Relaxed structures from a DFT study of these cases:
- N on Si's site with added H near the interface of Si2N2O on Si(001)
- N on Si's site near the interface of Si2N2O on Si(001)

They can include metastable forms and reference structures, such as a clean host or a free molecule. Learned potentials proposed many of the starting structures, and made any amorphous part.

A periodic cell (H9N51O25Si160, charge -1, net moment 1 μB), relaxed in r2SCAN:
245
Lattice="11.5491 0 0 0 11.5491 0 -0.0578 0.2343 28.0609" pbc="T T T"
O 7.355 7.484 0.097
N 11.327 0.236 0.162
N 3.5 3.327 0.363
Si 9.497 3.909 0.718
Si 6.538 11.483 0.666
Si 1.384 0.331 0.884
Si 5.101 3.692 0.925
Si 5.891 7.627 0.862
Si 1.372 7.763 0.915
Si 9.703 0.091 0.979
Si 10.487 7.79 0.995
Si 2.073 4.015 1.143
Si 1.903 9.799 2.045
Si 5.821 1.797 2.105
Si 9.636 5.85 2.084
Si 5.972 9.632 2.101
Si 9.534 2.048 2.247
Si 5.597 5.698 2.186
Si 9.766 9.66 2.245
Si 1.68 2.07 2.413
Si 1.936 5.968 2.367
Si 7.661 5.777 3.446
Si 3.907 9.726 3.385
Si 3.816 1.885 3.487
Si 7.637 1.955 3.591
Si 11.489 5.738 3.598
Si 7.803 9.582 3.572
Si 0.096 9.714 3.624
Si 11.368 2.005 3.743
Si 3.839 5.896 3.694
Si 3.85 3.845 4.874
Si 7.691 3.899 4.9
Si -0.003 7.717 4.922
Si 7.716 7.656 4.915
Si 3.882 7.856 4.925
Si 7.72 11.543 4.915
Si 3.843 11.56 4.891
Si 11.523 11.587 5.022
Si 11.494 3.907 5.05
Si 1.945 3.843 6.277
Si 5.764 3.888 6.252
Si 9.564 3.881 6.345
Si 1.933 7.726 6.279
Si 5.802 7.74 6.29
Si 9.632 7.67 6.326
Si 1.94 11.571 6.304
Si 5.779 11.559 6.258
Si 9.595 11.544 6.355
Si 5.789 1.958 7.611
Si 1.953 5.766 7.629
Si 5.765 5.787 7.643
Si 5.803 9.653 7.645
Si 1.945 1.945 7.661
Si 9.608 1.949 7.688
Si 9.614 5.749 7.741
Si 1.912 9.638 7.657
Si 9.611 9.607 7.692
Si 0.013 1.946 9.023
Si 7.679 1.949 9.029
Si 3.878 1.954 8.993
Si 0.051 5.695 9.044
Si 3.851 5.753 9.011
Si 0.007 9.628 9.046
Si 3.867 9.608 8.979
Si 7.691 9.632 9.049
Si 7.658 5.735 9.069
Si 0.021 7.645 10.338
Si 3.838 7.677 10.341
Si 3.905 11.555 10.296
Si 3.865 3.845 10.409
Si 7.656 7.68 10.373
Si 0.029 11.592 10.389
Si 7.727 11.584 10.379
Si 0.079 3.785 10.505
Si 7.65 3.804 10.49
Si 1.925 7.646 11.71
Si 5.731 7.594 11.721
Si 9.626 7.675 11.651
Si 5.792 11.538 11.702
Si 2.017 11.589 11.668
Si 9.648 11.621 11.748
Si 9.634 3.846 11.8
Si 5.69 3.725 11.89
Si 2.05 3.757 11.916
Si 1.915 9.65 12.934
Si 5.712 9.566 12.951
Si 9.633 9.615 12.951
Si 9.574 5.823 13.091
Si 2.528 1.739 13.248
Si 9.579 1.954 13.216
Si 5.708 5.706 13.17
Si 1.966 5.778 13.164
Si 5.555 1.73 13.289
N 4.018 1.305 14.128
Si 7.669 9.509 14.202
H 1.349 1.762 14.252
Si 3.787 9.633 14.296
Si 0.007 9.826 14.275
Si 11.505 5.965 14.404
Si 7.62 1.908 14.547
Si 7.66 5.743 14.492
Si 3.842 5.721 14.621
Si 11.126 2.076 15.006
Si 3.852 11.606 15.532
Si 7.688 11.347 15.584
Si 7.581 7.737 15.746
Si 3.77 7.787 15.705
Si -0.024 8.002 15.675
Si 7.751 3.868 15.935
Si -0.017 4.24 15.946
Si 11.389 11.471 15.977
Si 3.686 3.93 16.148
Si 5.796 10.802 16.797
Si 9.544 8.201 16.921
Si 5.613 8.231 17.047
Si 1.866 7.935 17.077
Si 5.782 3.745 17.228
Si 9.357 11.096 17.188
Si 1.869 11.235 17.165
Si 9.683 4.434 17.358
Si 1.852 4.737 17.364
N 1.968 9.561 17.931
O 9.279 0.999 18.004
N 1.669 6.408 18.057
N 9.08 9.576 18.064
N 6.049 2.256 18.275
H 10.066 3.356 18.299
O 5.305 7.345 18.443
N 1.966 0.748 18.547
Si 9.738 6.585 18.505
O 1.483 3.617 18.552
N 6.298 4.756 18.632
Si 6.129 0.559 18.687
N 8.233 7.17 19.129
Si 1.737 2.28 19.402
Si 5.486 6.038 19.413
Si 8.835 1.492 19.47
Si 6.629 3.324 19.495
Si 8.276 8.864 19.484
Si 1.659 9.536 19.638
N 4.846 11.254 19.577
Si 3.315 0.408 19.684
Si 1.093 6.629 19.69
N 10.991 7.087 19.673
N 7.477 0.516 19.854
O 6.799 9.423 19.927
N 3.37 2.106 19.977
N 8.228 3.051 19.959
N 4.091 5.198 19.999
H 7.89 6.691 19.955
O 0.07 9.701 19.971
N 2.091 7.992 20.332
O 10.107 1.211 20.442
N 2.493 10.712 20.587
Si 4.113 3.474 20.66
Si 10.837 8.467 20.706
Si 5.495 10.06 20.724
N 1.319 5.386 20.8
O 6.243 6.525 20.837
N 0.8 2.534 20.934
O 5.705 3.189 20.851
N 9.218 8.845 20.943
Si 2.982 5.529 21.24
N 4.711 8.647 21.432
Si 7.478 0.38 21.57
Si 10.837 2.113 21.579
Si 8.42 3.307 21.667
O 10.032 3.539 21.783
Si 1.326 3.956 21.772
Si 3.059 8.187 21.797
N 3.042 3.934 21.873
N 6.011 11.179 21.971
H 7.685 4.482 22.113
Si 5.888 7.504 22.104
O -0.03 8.278 22.18
Si 2.404 10.833 22.263
N 8.692 11.022 22.335
N 8.021 1.814 22.48
N 3.043 6.64 22.517
Si 8.668 9.338 22.478
O 3.596 0.225 22.723
N 7.152 8.522 22.75
O 1.055 11.463 22.842
N 2.578 9.316 22.98
Si 5.122 0.36 23.205
N 10.736 1.467 23.208
Si 9.119 0.76 23.398
N 5.164 2.07 23.381
H 6.039 2.575 23.383
N 0.798 4.299 23.436
N 5.369 6.428 23.466
H 6.763 8.875 23.626
Si 11.091 8.119 23.735
Si 0.796 1.129 23.881
O 7.935 6.094 23.854
N 10.529 6.537 23.925
N 9.718 9.16 23.913
N 2.192 2.158 23.956
Si 3.763 6.013 23.982
Si 3.868 2.64 24.294
N 3.491 4.35 24.439
Si 11.311 5.139 24.422
Si 6.516 6.001 24.605
Si 2.189 9.403 24.637
Si 1.885 3.711 24.661
Si 9.202 5.979 24.806
N 0.873 8.254 24.84
N 5.398 11.381 24.801
N 8.511 11.601 24.901
N 9.864 4.389 25.01
H 1.776 10.736 24.961
H 5.207 10.434 25.101
O 6.546 4.502 25.229
Si 9.194 10.069 25.276
O 0.553 0.756 25.446
N 3.197 6.815 25.407
O 3.451 9.325 25.735
O 6.429 7.145 25.771
N 0.656 5.569 25.88
Si 1.501 7.019 25.871
N 4.12 2.095 25.962
Si 5.41 0.991 26.062
N 6.854 1.976 26.146
O 8.072 9.225 26.117
O 8.912 6.718 26.227
N 9.784 1.767 26.328
N 1.632 3.273 26.331
O 10.407 10.519 26.274
Si 8.25 1.004 26.367
Si 9.753 3.464 26.436
Si 10.97 0.506 26.538
Si 6.869 3.645 26.595
Si 7.696 7.734 26.598
Si 3.545 7.97 26.647
Si 2.933 2.446 27.136
Si 0.793 4.445 27.256
N 8.363 3.907 27.363
N 1.984 7.699 27.391
O 5.446 11.664 27.449
O 5.771 4.243 27.58
H 10.035 8.163 27.641
N 10.784 4 27.688
O 4.71 8.032 27.733
O 2.396 1.02 27.771
N 8.139 0.293 27.998

A periodic cell (H9N51O25Si160, charge -1, net moment 1 μB), relaxed in r2SCAN:
245
Lattice="11.5491 0 0 0 11.5491 0 -0.0578 0.2343 28.0609" pbc="T T T"
O 7.356 7.482 0.1
N 11.322 0.231 0.164
N 3.497 3.324 0.363
Si 9.493 3.907 0.719
Si 6.535 11.478 0.67
Si 1.377 0.326 0.889
Si 5.098 3.689 0.925
Si 5.892 7.622 0.868
Si 1.361 7.757 0.915
Si 9.697 0.088 0.982
Si 10.475 7.79 0.999
Si 2.068 4.01 1.143
Si 1.889 9.794 2.046
Si 5.811 1.794 2.106
Si 9.621 5.851 2.087
Si 5.963 9.63 2.104
Si 9.524 2.047 2.247
Si 5.587 5.696 2.189
Si 9.753 9.659 2.252
Si 1.668 2.068 2.413
Si 1.917 5.963 2.368
Si 3.891 9.729 3.383
Si 3.803 1.887 3.486
Si 7.644 5.782 3.455
Si 7.624 1.958 3.593
Si 11.471 5.741 3.603
Si 7.788 9.586 3.579
Si 0.083 9.716 3.628
Si 11.356 2.009 3.744
Si 3.821 5.897 3.691
Si 3.829 3.847 4.872
Si 7.67 3.9 4.904
Si 7.688 7.664 4.926
Si 11.522 7.722 4.929
Si 3.854 7.859 4.918
Si 7.699 11.549 4.919
Si 3.823 11.563 4.89
Si 11.504 0.043 5.023
Si 11.472 3.91 5.054
Si 1.924 3.848 6.278
Si 5.738 3.892 6.253
Si 9.541 3.883 6.348
Si 1.912 7.734 6.283
Si 9.605 7.68 6.334
Si 5.761 7.752 6.291
Si 1.92 11.579 6.305
Si 5.754 11.569 6.259
Si 9.575 11.553 6.355
Si 5.758 1.965 7.617
Si 1.927 5.771 7.629
Si 5.732 5.796 7.637
Si 5.756 9.666 7.649
Si 1.917 1.952 7.667
Si 9.58 1.952 7.694
Si 9.585 5.755 7.74
Si 1.883 9.648 7.66
Si 9.578 9.622 7.696
Si -0.015 1.95 9.028
Si 3.846 1.966 9.005
Si 7.645 1.954 9.032
Si 0.022 5.698 9.04
Si 3.822 5.758 9.013
Si 3.824 9.646 9.004
Si 7.645 9.647 9.04
Si 11.526 9.645 9.046
Si 7.622 5.739 9.056
Si -0.007 7.656 10.323
Si 3.823 7.692 10.328
Si 3.832 11.594 10.348
Si 3.824 3.853 10.427
Si 7.645 7.69 10.35
Si 7.663 11.588 10.381
Si 11.517 11.6 10.403
Si 0.024 3.795 10.504
Si 7.626 3.814 10.484
Si 9.607 7.679 11.646
Si 1.931 0.103 11.733
Si 9.573 0.114 11.737
Si 5.726 7.62 11.697
Si 1.907 7.673 11.682
Si 5.733 11.574 11.734
Si 9.588 3.794 11.811
Si 5.665 3.724 11.89
Si 1.99 3.753 11.922
Si 5.704 9.58 12.949
Si 9.618 9.638 12.921
Si 1.897 9.662 12.923
Si 5.741 5.725 13.128
Si 1.925 5.801 13.121
Si 9.573 5.804 13.065
Si 9.714 1.928 13.248
Si 5.477 1.765 13.346
Si 2.307 1.794 13.408
N 3.909 1.41 14.23
Si 7.67 9.52 14.192
Si 3.776 9.648 14.28
Si -0.006 9.826 14.255
Si 11.497 5.985 14.395
Si 7.661 1.901 14.471
Si 3.845 5.806 14.511
Si 7.674 5.755 14.483
Si 0.648 2.039 15.16
Si 3.817 11.607 15.548
Si 7.692 11.365 15.566
Si 7.593 7.748 15.734
Si 3.773 7.813 15.712
Si -0.012 8.016 15.664
Si 7.81 3.849 15.885
Si 0.061 4.246 15.908
Si 11.463 11.458 15.954
H 1.859 2.071 16.132
Si 3.808 4.25 16.258
Si 5.804 10.81 16.78
Si 9.559 8.222 16.903
Si 5.633 8.233 17.043
Si 1.873 7.939 17.09
Si 5.902 3.719 17.233
Si 9.38 11.127 17.153
Si 1.879 11.188 17.189
Si 9.742 4.41 17.32
Si 1.809 4.776 17.395
O 9.298 1.02 17.988
N 2.01 9.529 17.965
N 9.106 9.599 18.044
N 1.69 6.422 18.082
N 6.076 2.246 18.277
H 10.095 3.359 18.3
O 5.323 7.326 18.431
O 1.525 3.601 18.541
Si 9.768 6.594 18.472
N 1.979 0.717 18.57
N 6.331 4.742 18.637
Si 6.15 0.538 18.683
N 8.262 7.174 19.104
Si 1.758 2.26 19.401
Si 5.511 6.028 19.413
Si 8.857 1.485 19.465
Si 6.649 3.309 19.512
Si 8.3 8.873 19.463
N 4.867 11.243 19.579
Si 3.334 0.391 19.696
Si 1.108 6.631 19.714
N 11.006 7.082 19.669
Si 1.686 9.52 19.662
N 7.499 0.506 19.849
H 7.924 6.701 19.936
O 6.816 9.414 19.918
N 3.393 2.093 19.975
N 8.25 3.042 19.962
N 4.116 5.186 19.999
O 0.094 9.695 19.979
O 10.128 1.199 20.435
N 2.104 7.98 20.36
N 2.526 10.692 20.606
Si 4.13 3.46 20.664
Si 10.85 8.463 20.705
Si 5.514 10.048 20.726
N 1.338 5.372 20.799
O 6.271 6.517 20.832
N 0.82 2.523 20.929
O 5.723 3.175 20.859
N 9.231 8.844 20.931
Si 3.002 5.519 21.241
N 4.73 8.633 21.433
Si 7.496 0.372 21.567
Si 10.857 2.098 21.576
Si 8.444 3.297 21.672
O 10.056 3.526 21.78
Si 1.343 3.942 21.775
Si 3.079 8.176 21.815
N 3.06 3.923 21.873
N 6.028 11.172 21.971
H 7.71 4.474 22.115
Si 5.908 7.491 22.104
O -0.024 8.266 22.18
Si 2.426 10.821 22.28
N 8.71 11.014 22.331
N 8.038 1.805 22.479
N 3.057 6.625 22.522
Si 8.684 9.331 22.472
O 3.614 0.222 22.732
N 7.171 8.51 22.746
O 1.073 11.449 22.85
N 2.602 9.305 22.998
Si 5.141 0.353 23.21
N 10.752 1.454 23.205
Si 9.134 0.75 23.399
N 5.177 2.063 23.389
H 6.05 2.572 23.405
N 0.809 4.289 23.433
N 5.382 6.417 23.465
H 6.794 8.85 23.633
Si 11.099 8.109 23.736
Si 0.808 1.117 23.887
O 7.944 6.084 23.858
N 10.536 6.527 23.925
N 9.728 9.153 23.91
N 2.199 2.151 23.957
Si 3.775 6.002 23.989
Si 3.874 2.628 24.299
N 3.499 4.34 24.443
Si 11.318 5.127 24.418
Si 6.525 5.989 24.608
Si 1.892 3.704 24.666
Si 2.195 9.393 24.65
Si 9.211 5.971 24.811
N 0.879 8.243 24.842
N 5.412 11.37 24.805
N 8.518 11.592 24.898
N 9.871 4.379 25.009
H 1.777 10.725 24.972
H 5.218 10.424 25.104
O 6.548 4.488 25.226
Si 9.2 10.06 25.274
O 0.557 0.748 25.45
N 3.206 6.808 25.409
O 6.436 7.131 25.775
O 3.454 9.32 25.751
N 0.666 5.555 25.873
Si 1.508 7.006 25.872
N 4.12 2.082 25.966
Si 5.412 0.981 26.067
N 6.855 1.967 26.147
O 8.075 9.214 26.11
O 8.92 6.71 26.23
N 9.784 1.76 26.325
N 1.632 3.26 26.332
O 10.411 10.511 26.273
Si 8.251 0.996 26.367
Si 9.755 3.457 26.437
Si 10.971 0.498 26.54
Si 6.869 3.636 26.597
Si 7.702 7.725 26.602
Si 3.547 7.96 26.655
Si 2.933 2.436 27.141
Si 0.794 4.435 27.257
N 8.364 3.902 27.36
N 1.983 7.685 27.394
O 5.444 11.654 27.452
O 5.77 4.235 27.579
H 10.022 8.169 27.646
N 10.783 3.998 27.689
O 4.713 8.022 27.737
O 2.393 1.013 27.777
N 8.137 0.286 27.997

A periodic cell (H9N51O25Si160, charge -1, net moment 1 μB), relaxed in r2SCAN:
245
Lattice="11.5491 0 0 0 11.5491 0 -0.0578 0.2343 28.0609" pbc="T T T"
O 7.356 7.487 0.107
N 11.324 0.228 0.165
N 3.499 3.326 0.368
Si 9.49 3.903 0.723
Si 6.537 11.477 0.663
Si 1.378 0.329 0.89
Si 5.101 3.693 0.923
Si 5.89 7.632 0.865
Si 1.369 7.767 0.914
Si 9.699 0.089 0.978
Si 10.483 7.795 0.994
Si 2.073 4.014 1.149
Si 1.895 9.802 2.048
Si 5.815 1.797 2.1
Si 9.625 5.856 2.08
Si 5.965 9.637 2.103
Si 9.526 2.047 2.249
Si 5.589 5.703 2.183
Si 9.758 9.662 2.246
Si 1.672 2.073 2.415
Si 1.925 5.972 2.368
Si 7.649 5.792 3.445
Si 3.898 9.738 3.381
Si 3.809 1.894 3.482
Si 7.626 1.962 3.589
Si 11.476 5.751 3.597
Si 7.794 9.594 3.573
Si 0.086 9.725 3.623
Si 11.358 2.017 3.743
Si 3.83 5.907 3.69
Si 3.837 3.856 4.867
Si 7.676 3.91 4.894
Si 7.697 7.673 4.917
Si 11.529 7.732 4.921
Si 3.869 7.871 4.916
Si 3.831 11.572 4.886
Si 7.705 11.555 4.913
Si 11.51 0.051 5.017
Si 11.478 3.921 5.049
Si 5.749 3.905 6.246
Si 1.931 3.861 6.268
Si 9.545 3.899 6.34
Si 1.921 7.748 6.268
Si 9.612 7.695 6.324
Si 5.779 7.767 6.29
Si 1.927 11.589 6.296
Si 5.762 11.576 6.253
Si 9.582 11.562 6.346
Si 5.767 1.975 7.604
Si 1.938 5.79 7.613
Si 5.744 5.808 7.631
Si 1.896 9.659 7.647
Si 1.927 1.964 7.652
Si 9.588 1.964 7.678
Si 9.592 5.773 7.73
Si 9.587 9.635 7.69
Si 5.774 9.682 7.652
Si -0.008 1.964 9.008
Si 3.856 1.979 8.988
Si 7.657 1.963 9.016
Si 0.034 5.728 9.019
Si 3.831 5.782 8.998
Si -0.01 9.65 9.03
Si 3.836 9.653 8.991
Si 7.665 9.667 9.049
Si 7.634 5.77 9.055
Si 0.006 7.672 10.322
Si 3.831 7.707 10.325
Si 3.85 11.603 10.324
Si 3.83 3.873 10.396
Si 7.651 7.715 10.366
Si -0.004 11.61 10.375
Si 7.678 11.614 10.392
Si 0.043 3.82 10.466
Si 7.626 3.829 10.453
Si 9.62 7.701 11.648
Si 1.952 0.102 11.705
Si 1.919 7.686 11.682
Si 5.725 7.654 11.707
Si 5.735 11.583 11.726
Si 9.618 11.63 11.726
Si 9.602 3.873 11.753
Si 1.996 3.793 11.89
Si 5.673 3.772 11.851
Si 1.905 9.676 12.919
Si 5.689 9.609 12.977
Si 9.642 9.636 12.958
Si 9.645 1.979 13.145
Si 5.744 5.747 13.119
Si 1.927 5.815 13.122
Si 9.577 5.831 13.071
Si 2.251 1.83 13.336
Si 5.465 1.821 13.272
N 3.891 1.489 14.148
Si 7.67 9.532 14.198
Si 3.752 9.679 14.316
Si 0.028 9.802 14.285
Si 11.497 5.971 14.4
Si 7.64 1.923 14.504
Si 3.857 5.82 14.502
Si 7.669 5.778 14.48
Si 0.047 2.032 14.627
Si 3.856 0.168 15.479
Si 7.709 11.373 15.577
Si 3.738 7.809 15.718
Si 0.01 7.98 15.676
Si 0.035 4.16 15.849
Si 7.587 7.766 15.751
Si 7.799 3.88 15.895
Si 11.452 11.53 15.886
Si 3.809 4.259 16.25
H 1.919 2.091 16.394
Si 5.797 10.836 16.77
Si 1.927 0.646 16.854
Si 9.571 8.231 16.895
Si 5.604 8.232 17.038
Si 1.859 7.877 17.14
Si 5.89 3.727 17.247
Si 9.409 11.137 17.164
Si 9.744 4.418 17.299
Si 1.782 4.702 17.39
O 9.309 1.026 17.997
N 2.004 9.315 17.983
N 9.114 9.609 18.038
N 1.638 6.313 18.07
N 6.069 2.256 18.285
H 10.069 3.358 18.277
O 5.315 7.321 18.426
Si 9.776 6.601 18.466
N 1.975 0.805 18.576
O 1.51 3.59 18.58
N 6.326 4.749 18.642
Si 6.143 0.545 18.687
N 8.26 7.178 19.083
Si 5.497 6.031 19.422
Si 8.859 1.489 19.474
Si 1.776 2.291 19.488
Si 6.65 3.318 19.521
Si 8.302 8.874 19.461
Si 1.683 9.451 19.593
N 4.859 11.237 19.558
Si 3.31 0.364 19.665
Si 1.1 6.59 19.715
N 10.997 7.056 19.674
N 7.497 0.51 19.847
H 7.918 6.702 19.913
O 6.813 9.414 19.906
N 3.407 2.069 20.049
N 8.252 3.047 19.967
N 4.113 5.177 20.018
O 0.101 9.674 20.006
O 10.129 1.206 20.446
N 2.082 7.92 20.396
N 2.506 10.664 20.561
Si 4.139 3.451 20.706
Si 10.856 8.447 20.708
Si 5.497 10.038 20.71
N 1.323 5.347 20.826
O 6.273 6.52 20.831
O 5.74 3.188 20.877
N 9.229 8.831 20.93
N 0.823 2.521 20.986
Si 2.99 5.521 21.252
N 4.717 8.623 21.432
Si 7.485 0.363 21.566
Si 10.849 2.097 21.599
Si 8.437 3.294 21.681
O 10.047 3.524 21.802
Si 1.345 3.944 21.819
Si 3.058 8.155 21.815
N 3.063 3.929 21.903
N 6.015 11.164 21.957
H 7.705 4.47 22.128
Si 5.899 7.49 22.105
O -0.041 8.234 22.19
Si 2.405 10.808 22.233
N 8.699 11.005 22.331
N 8.03 1.796 22.48
N 3.052 6.613 22.547
Si 8.681 9.32 22.468
O 3.596 0.202 22.71
N 7.163 8.509 22.745
O 1.065 11.449 22.83
N 2.581 9.302 22.98
Si 5.118 0.338 23.193
N 10.742 1.444 23.221
Si 9.124 0.74 23.399
N 5.166 2.049 23.381
H 6.045 2.548 23.389
N 0.809 4.287 23.473
N 5.381 6.409 23.47
H 6.771 8.877 23.614
Si 11.095 8.101 23.745
Si 0.807 1.101 23.884
O 7.947 6.087 23.868
N 9.723 9.148 23.912
N 2.2 2.139 23.968
Si 3.775 5.991 24
N 10.535 6.522 23.954
Si 3.875 2.62 24.3
N 3.502 4.328 24.465
Si 11.32 5.129 24.452
Si 6.525 5.986 24.611
Si 2.192 9.394 24.631
Si 1.896 3.687 24.681
Si 9.207 5.963 24.827
N 0.881 8.242 24.846
N 5.396 11.363 24.794
N 8.511 11.584 24.901
N 9.87 4.373 25.028
H 1.778 10.724 24.962
H 5.196 10.418 25.095
O 6.557 4.483 25.227
Si 9.195 10.051 25.274
N 3.206 6.795 25.427
O 0.559 0.737 25.451
O 3.459 9.314 25.727
O 6.429 7.122 25.785
N 0.653 5.569 25.912
Si 1.508 7.012 25.883
N 4.122 2.076 25.971
Si 5.41 0.97 26.057
N 6.853 1.959 26.145
O 8.072 9.207 26.115
O 8.911 6.699 26.249
N 9.784 1.75 26.33
N 1.629 3.258 26.347
O 10.404 10.504 26.278
Si 8.25 0.989 26.364
Si 9.755 3.445 26.448
Si 10.971 0.489 26.538
Si 6.869 3.628 26.596
Si 7.695 7.72 26.607
Si 3.551 7.967 26.649
Si 2.937 2.436 27.145
Si 0.791 4.435 27.271
N 8.361 3.887 27.37
N 1.99 7.705 27.398
O 5.449 11.643 27.445
O 5.771 4.234 27.576
H 10.031 8.173 27.641
N 10.783 3.981 27.704
O 4.715 8.044 27.735
O 2.401 1.013 27.786
N 8.138 0.284 28

A periodic cell (H9N51O25Si160, charge -1, net moment 1 μB), relaxed in r2SCAN:
245
Lattice="11.5491 0 0 0 11.5491 0 -0.0578 0.2343 28.0609" pbc="T T T"
O 7.347 7.46 0.09
N 11.327 0.236 0.164
N 3.503 3.334 0.357
Si 9.493 3.92 0.726
Si 6.537 11.489 0.672
Si 1.384 0.335 0.887
Si 5.102 3.703 0.924
Si 5.893 7.624 0.868
Si 1.371 7.768 0.913
Si 9.702 0.105 0.982
Si 10.486 7.809 0.988
Si 2.079 4.026 1.142
Si 1.911 9.812 2.032
Si 5.826 1.815 2.104
Si 9.635 5.875 2.082
Si 5.974 9.644 2.092
Si 9.537 2.068 2.249
Si 5.598 5.709 2.196
Si 9.768 9.68 2.242
Si 1.682 2.086 2.41
Si 1.936 5.983 2.369
Si 3.913 9.761 3.373
Si 3.821 1.921 3.484
Si 7.665 5.819 3.452
Si 7.64 1.994 3.59
Si 11.487 5.778 3.6
Si 7.803 9.623 3.562
Si 0.106 9.755 3.606
Si 11.373 2.045 3.741
Si 3.84 5.933 3.696
Si 3.854 0.047 4.882
Si 3.855 3.884 4.87
Si 7.699 3.94 4.898
Si 7.717 7.714 4.911
Si 0.005 7.775 4.907
Si 3.891 7.905 4.915
Si 7.724 11.584 4.906
Si 11.533 0.077 5.008
Si 11.497 3.948 5.048
Si 5.772 3.943 6.246
Si 1.95 0.073 6.289
Si 5.787 0.063 6.251
Si 1.95 3.897 6.269
Si 9.569 3.938 6.345
Si 1.942 7.793 6.26
Si 5.806 7.811 6.288
Si 9.64 7.768 6.305
Si 9.604 11.598 6.335
Si 1.956 1.996 7.646
Si 5.799 2.013 7.603
Si 1.964 5.837 7.598
Si 5.778 5.854 7.624
Si 1.926 9.7 7.649
Si 9.618 1.991 7.673
Si 9.628 5.853 7.685
Si 5.81 9.725 7.658
Si 9.619 9.694 7.708
Si 0.025 1.998 9.003
Si 3.886 2.025 8.981
Si 7.693 2.008 9.016
Si 0.048 5.806 8.987
Si 3.858 5.84 8.979
Si 7.696 5.851 9.019
Si 0.031 9.715 9.049
Si 3.869 9.7 8.989
Si 7.695 9.731 9.074
Si 3.894 0.1 10.32
Si 0.04 7.729 10.326
Si 3.862 7.759 10.323
Si 0.069 0.122 10.415
Si 7.705 0.132 10.433
Si 0.047 3.894 10.399
Si 3.868 3.936 10.366
Si 7.732 3.917 10.392
Si 7.676 7.767 10.374
Si 9.652 7.721 11.649
Si 9.673 0.124 11.744
Si 5.792 3.922 11.722
Si 5.745 7.716 11.72
Si 1.955 7.772 11.689
Si 5.743 0.118 11.767
Si 2.047 0.194 11.758
Si 1.968 3.919 11.785
Si 9.668 3.882 11.768
Si 9.655 9.66 12.948
Si 1.957 9.749 12.959
Si 5.701 9.664 12.999
Si 5.57 2.064 13.146
Si 5.736 5.8 13.128
Si 9.616 5.843 13.072
Si 1.985 5.881 13.096
Si 9.746 1.986 13.212
Si 2.324 2.074 13.26
N 3.989 2.281 13.952
Si 7.688 9.521 14.199
Si 0.036 9.841 14.271
Si 0.005 5.989 14.382
Si 3.786 9.614 14.384
Si 7.683 1.937 14.488
Si 3.85 5.594 14.543
Si 7.695 5.732 14.457
Si 0.235 2.071 14.695
Si 3.759 3.278 15.505
Si 7.644 11.357 15.574
Si 3.763 7.658 15.725
Si 7.625 7.706 15.715
Si 0.002 8.008 15.655
Si 7.851 3.857 15.914
Si 0.15 4.208 15.87
Si 11.481 11.516 15.928
Si 3.813 11.298 16.002
Si 9.573 8.216 16.902
Si 5.869 10.585 16.899
Si 5.654 8.095 17.025
Si 5.824 3.492 17.057
Si 1.833 7.872 17.123
Si 9.366 11.125 17.135
H 3.278 4.726 17.235
Si 9.808 4.411 17.296
Si 1.816 11.082 17.282
Si 1.806 4.744 17.462
O 9.272 1.006 17.981
N 1.868 9.434 18.023
N 9.094 9.595 18.036
N 1.569 6.386 18.118
N 6.072 2.093 18.202
H 10.12 3.356 18.287
O 5.304 7.233 18.418
O 1.465 3.532 18.544
N 6.145 4.601 18.501
Si 9.766 6.584 18.475
N 1.891 0.648 18.624
Si 6.143 0.421 18.699
N 8.235 7.158 19.065
Si 1.696 2.202 19.423
Si 6.571 3.217 19.408
Si 5.446 5.914 19.363
Si 8.812 1.453 19.456
Si 8.271 8.853 19.455
N 4.825 11.189 19.596
Si 3.291 0.34 19.711
N 10.95 7.058 19.723
Si 1.619 9.464 19.72
Si 1.044 6.595 19.758
N 7.485 0.442 19.861
N 8.177 3.011 19.912
H 7.86 6.677 19.878
O 6.778 9.364 19.921
N 3.337 2.042 19.976
N 4.051 5.131 20.003
O 0.04 9.685 20.051
O 10.08 1.179 20.433
N 2.052 7.931 20.403
N 2.502 10.633 20.63
Si 4.079 3.411 20.651
Si 10.796 8.44 20.745
Si 5.475 9.989 20.735
O 5.673 3.1 20.784
N 1.292 5.325 20.825
O 6.234 6.419 20.784
N 9.177 8.816 20.94
N 0.772 2.484 20.951
Si 2.959 5.471 21.258
N 4.701 8.562 21.423
Si 7.462 0.323 21.573
Si 10.797 2.081 21.577
Si 8.366 3.265 21.627
O 9.979 3.502 21.756
Si 1.308 3.895 21.794
Si 3.052 8.13 21.835
N 3.026 3.871 21.881
N 5.992 11.12 21.977
H 7.623 4.432 22.081
Si 5.886 7.409 22.059
O 11.486 8.255 22.212
Si 2.401 10.782 22.299
N 8.669 10.976 22.356
N 7.995 1.771 22.459
N 3.023 6.578 22.539
Si 8.637 9.291 22.486
N 7.134 8.444 22.725
O 3.583 11.738 22.754
O 1.042 11.412 22.859
N 2.593 9.267 23.018
Si 5.117 0.323 23.211
N 10.713 1.433 23.203
Si 9.095 0.731 23.399
N 5.15 2.037 23.37
H 6.026 2.54 23.394
N 0.777 4.251 23.45
N 5.366 6.358 23.442
H 6.733 8.754 23.612
O 7.937 6.056 23.848
Si 11.072 8.099 23.767
Si 0.776 1.093 23.878
N 10.525 6.511 23.941
N 9.684 9.125 23.933
N 2.173 2.121 23.962
Si 3.76 5.966 23.992
Si 3.851 2.602 24.288
N 3.475 4.31 24.447
Si 11.305 5.113 24.432
Si 6.515 5.968 24.592
Si 1.869 3.672 24.673
Si 2.186 9.377 24.668
Si 9.195 5.953 24.813
N 5.407 11.364 24.811
N 0.859 8.238 24.866
N 8.496 11.591 24.91
N 9.858 4.367 25.023
H 1.78 10.716 24.977
H 5.252 10.412 25.116
O 6.545 4.477 25.229
Si 9.169 10.054 25.286
O 0.534 0.725 25.443
N 3.201 6.792 25.409
O 6.418 7.127 25.745
O 3.448 9.306 25.762
N 0.66 5.544 25.881
Si 1.502 6.994 25.878
N 4.113 2.075 25.96
Si 5.407 0.979 26.067
O 8.04 9.216 26.125
N 6.847 1.969 26.154
O 8.898 6.706 26.224
N 9.778 1.755 26.335
N 1.62 3.244 26.344
O 10.382 10.504 26.287
Si 8.243 0.999 26.374
Si 10.958 0.488 26.543
Si 9.749 3.45 26.451
Si 6.866 3.637 26.604
Si 7.676 7.716 26.59
Si 3.547 7.942 26.656
Si 2.936 2.438 27.142
Si 0.791 4.43 27.263
N 8.359 3.899 27.374
N 1.988 7.668 27.398
O 5.442 11.66 27.457
O 5.771 4.258 27.579
H 10.03 8.175 27.634
N 10.78 3.996 27.698
O 4.712 8.011 27.739
O 2.406 1.014 27.782
N 8.136 0.297 28.007
